[r2SCAN meta-GGA] alpha-moly disilicide, DFT-r2SCAN optimised crystal structure: ballistic conductance per unit area across the (001) plane = 0.120 ×10¹⁵ S/m², ballistic conductance per unit area across the (100) plane = 0.108 ×10¹⁵ S/m², ballistic conductance per unit area across the (110) plane = 0.113 ×10¹⁵ S/m², ballistic conductance per unit area across the (101) plane = 0.126 ×10¹⁵ S/m², ballistic conductance per unit area across the (111) plane = 0.121 ×10¹⁵ S/m²